Calculated properties

Al₂CaPt₃ [P6/mmm], neutral missing Pt atom, 36-atom cell, from the pure elements by PET-MAD-S 1.6 (machine-learned potential) → formation enthalpy 2.50 eV
CsRbC2 [Pnma], neutral Cs vacancy, 32-atom cell, from the pure elements by DFT (LDA) (remark: doubtful: it includes the strain energy of another functional's geometry) → formation enthalpy 3.28 eV
Ge₂Pd₆S [P31m], neutral missing Pd atom (4-fold site), 27-atom cell, from the pure elements by r²SCAN+SOC → formation enthalpy 0.69 eV
Sc3AlO [Pm-3m], neutral B interstitial, 40-atom cell, from the pure elements by DFT-PBEsol → formation enthalpy 0.54 eV
La₅Tl₃ [C2/c], neutral antisite La on the Tl sublattice (next to 8 La and 2 Tl), 32-atom cell, Tl-rich by SevenNet-0 (machine-learned potential) → formation enthalpy 1.71 eV
AuSr₂ [I4/mcm], neutral antisite Sr on the Au sublattice, 24-atom cell, Au-rich by DFT-r2SCAN → formation enthalpy 3.77 eV
N₃Sr₃V [Cmcm], neutral missing Sr atom (site 1 of 2), 28-atom cell, from the pure elements by DFT-PBEsol → formation enthalpy 2.42 eV
InNi₂Sn [Pmm2], neutral missing In atom (next to 2 In, 6 Ni and 1 Sn), 24-atom cell, from the pure elements by DFT-r2SCAN → formation enthalpy 1.80 eV
Cs₃NbO₈ [I4̄2m], neutral F interstitial, 24-atom cell, from the pure elements by SevenNet-l3i5 (machine-learned potential) → formation enthalpy -2.05 eV
ordered Sn₀.₅Ge₀.₅O [P4/nmm], neutral H interstitial, 32-atom cell, from the pure elements by DFT-r2SCAN (remark: doubtful: it includes the strain energy of another functional's geometry) → formation enthalpy 1.31 eV
As₂Ga₆PSb₃ [P1], neutral missing Ga atom (site 6 of 6), 24-atom cell, from the pure elements by DFT-PBEsol → formation enthalpy 2.21 eV
S₅Se₃TaW₃ [Pm], neutral missing S atom (site 5 of 5), 24-atom cell, from the pure elements by rVV10 → formation enthalpy 2.95 eV
VNi2Si3 [P-4m2], neutral Si vacancy (site 3 of 3), 24-atom cell, from the pure elements by PET-OMat-S (machine-learned potential) → formation enthalpy 2.28 eV
La2RhNi3Si4 [P-4m2], neutral O interstitial, 30-atom cell, from the pure elements by r²SCAN+rVV10 → formation enthalpy -3.23 eV
La5Si2Te [Fmmm], neutral La vacancy (site 2 of 3), 32-atom cell, from the pure elements by SCAN+rVV10 (remark: doubtful: it includes the strain energy of another functional's geometry) → formation enthalpy 1.01 eV
Cu₄Ga₃SnSr₂ [P4̄m2], neutral missing Cu atom (site 1 of 3), 30-atom cell, from the pure elements by DFT-HSE06 (remark: doubtful: it includes the strain energy of another functional's geometry) → formation enthalpy 0.55 eV
PdRuSi₂Y [I4̄m2], neutral H interstitial, 25-atom cell, from the pure elements by PET-MAD-S 1.6 (machine-learned potential) → formation enthalpy 0.24 eV
AlCoCu [P3m1], neutral missing Cu atom, 27-atom cell, from the pure elements by BLYP (remark: doubtful: it includes the strain energy of another functional's geometry) → formation enthalpy 0.68 eV
AlAs₇In₇P [Pmm2], neutral missing In atom (site 4 of 7), 32-atom cell, from the pure elements by vdW-DF2 (remark: doubtful: it includes the strain energy of another functional's geometry) → formation enthalpy 1.62 eV
Al₃La₂Pt [R3̄m], neutral missing Pt atom, 24-atom cell, from the pure elements by r²SCAN+SOC → formation enthalpy 2.97 eV
Ag₅F₈In [I4̄], neutral O interstitial, 28-atom cell, from the pure elements by DFT-r2SCAN → formation enthalpy 1.89 eV
IrLa₂Ni₃Sn₄ [P4̄m2], neutral missing La atom, 30-atom cell, from the pure elements by DFT-r2SCAN → formation enthalpy 4.34 eV
Al₈In [I4/mmm], neutral antisite In on the Al sublattice (next to 11 Al and 1 In), 27-atom cell, Al-rich by PET-OMat-S (machine-learned potential) → formation enthalpy -0.03 eV
Ni₇Zn [Fm3̄m], neutral missing Ni atom (next to 10 Ni and 2 Zn), 32-atom cell, Ni-rich by DFT-PBEsol → formation enthalpy 1.60 eV
MgCdS2 [R3m], neutral S vacancy (next to 4 Mg), 32-atom cell, from the pure elements by PET-OMat-S+D3(BJ) (machine-learned potential) → formation enthalpy 4.67 eV
Al₂In₂NP₃ [P3m1], neutral antisite N on the P sublattice (next to 4 Al), 32-atom cell, from the pure elements by rMS-RPBEl (remark: doubtful: it includes the strain energy of another functional's geometry) → formation enthalpy 0.36 eV
IrMo₅V₆ [Immm], neutral antisite Mo on the vanadium sublattice (8-fold site), 24-atom cell, from the pure elements by DFT-PBEsol → formation enthalpy 0.38 eV
LuO₈Ta₂Y [C2], neutral H interstitial, 24-atom cell, from the pure elements by DFT-PBEsol → formation enthalpy 1.86 eV
B₃TaTi [Cmcm], neutral missing Ta atom, 50-atom cell, from the pure elements by r²SCAN+SOC (remark: doubtful: it includes the strain energy of another functional's geometry) → formation enthalpy 4.82 eV
GeMg₃N₈Si₄ [C2], neutral missing N atom (site 3 of 4), 32-atom cell, from the pure elements by r²SCAN+D3(BJ) (remark: doubtful: it includes the strain energy of another functional's geometry) → formation enthalpy 4.48 eV
Y3ScIn4N8 [Cm], neutral N vacancy (next to 4 In and 2 Y), 32-atom cell, from the pure elements by DFT-PBEsol → formation enthalpy 1.88 eV
Ag₂Cs₃KSb₂ [Pm], neutral missing Sb atom (9-fold site), 32-atom cell, from the pure elements by DFT-r2SCAN → formation enthalpy 3.00 eV